DFT results

crystal & space group & method & result \\
\hline
orthorhombic Ca$_2$PuO$_4$ & Pbam, no. 55 & r2SCAN shifted to the HSE06 gap & refractive index at 589 nm for light polarized along a 1.93; b-axis refractive index at 589 nm 1.98; refractive index for 589 nm light polarised parallel to the c-axis 2.00 \\
RbSrPSe4 & P21/m & r2SCAN+rVV10 shifted to the HSE06 gap & 589 nm refractive index for polarization 45° off the c-axis 2.25; refractive index at 589 nm for light polarized at 27° to a 2.34; b-axis refractive index at 589 nm 2.34 \\
samsonite (Ag$_4$MnSb$_2$S$_6$) & - & r2SCAN shifted to the HSE06 gap & refractive index at 589 nm for light polarized at 15° to a 3.18; b-axis refractive index at 589 nm 3.23; 589 nm refractive index for polarization 46° off the c-axis 3.23 \\
trigonal Cs$_3$NaOs$_2$O$_8$ & P$\bar{3}$m1, no. 164 & r2SCAN shifted to the HSE06 gap & ordinary refractive index at 589 nm 1.91; refractive index for 589 nm light polarised parallel to the c-axis 1.96 \\
KC2O2N5 & P-1 & r2SCAN shifted to the HSE06 gap & refractive index at 589 nm for light polarized at 31° to a 1.56; 589 nm refractive index for polarization 40° off the c-axis 1.96; index of refraction at 52° to the b-axis for a wavelength of 589 nm 2.01 \\
Na2HfTe3 & C2/m & r2SCAN+rVV10 shifted to the HSE06 gap & refractive index at 589 nm nearly normal to the ab plane 3.56; b-axis refractive index at 589 nm 4.51; refractive index at 589 nm for light polarized at 3° to a 4.62 \\
triclinic V$_2$O$_3$F$_3$ & P1, no. 1 & r2SCAN+U shifted to the HSE06 gap & index of refraction at 3° to the b-axis for a wavelength of 589 nm 2.16; refractive index at 589 nm for light polarized at 30° to a 2.22; 589 nm refractive index for polarization 17° off the c-axis 2.27 \\
orthorhombic KSr$_2$NpCl$_8$ & Pmmm, no. 47 & r2SCAN+rVV10 shifted to the HSE06 gap & refractive index at 589 nm for light polarized along a 1.71; b-axis refractive index at 589 nm 1.72; refractive index for 589 nm light polarised parallel to the c-axis 1.71 \\
monoclinic Sr$_2$Cu(BO$_3$)$_2$ & P2$_1$/c, no. 14 & r2SCAN shifted to the HSE06 gap & 589 nm refractive index for polarization 27° off the c-axis 1.72; refractive index at 589 nm for light polarized at 54° to a 1.74; b-axis refractive index at 589 nm 1.80 \\
MgAl2S4 & Pnma & r2SCAN shifted to the HSE06 gap & refractive index at 589 nm for light polarized along a 2.28; b-axis refractive index at 589 nm 2.31; refractive index for 589 nm light polarised parallel to the c-axis 2.36 \\
(H3O)HSO4 & P212121 & r2SCAN+rVV10 shifted to the HSE06 gap & refractive index at 589 nm for light polarized along a 1.56; b-axis refractive index at 589 nm 1.53; refractive index for 589 nm light polarised parallel to the c-axis 1.58 \\
triclinic C$_8$H$_{11}$ClN$_4$S & P$\bar{1}$, no. 2 & r2SCAN+rVV10 shifted to the HSE06 gap & refractive index at 589 nm nearly parallel to a* 1.57; index of refraction at 19° to the b-axis for a wavelength of 589 nm 1.93; 589 nm refractive index for polarization 39° off the c-axis 2.15 \\
rhombohedral Na$_2$LiBiBr$_6$ & R3, no. 146 & r2SCAN+rVV10 shifted to the HSE06 gap & ordinary refractive index at 589 nm 2.06; refractive index for 589 nm light polarised parallel to the c-axis 2.01 \\
rhombohedral IrTe$_2$Cl & R3m, no. 160 & r2SCAN+rVV10 shifted to the HSE06 gap & ordinary refractive index at 589 nm 4.93; refractive index for 589 nm light polarised parallel to the c-axis 3.90 \\
monoclinic Ca$_2$CrNbO$_6$ & P2$_1$/c, no. 14 & r2SCAN+U shifted to the HSE06 gap & 589 nm refractive index for polarization 14° off the c-axis 2.20; refractive index at 589 nm for light polarized at 49° to a 2.21; b-axis refractive index at 589 nm 2.22 \\
triclinic YTa$_3$O$_9$ & P1, no. 1 & r2SCAN shifted to the HSE06 gap & index of refraction at 46° to the b-axis for a wavelength of 589 nm 2.11; refractive index at 589 nm for light polarized at 22° to a 2.12; 589 nm refractive index for polarization 17° off the c-axis 2.13 \\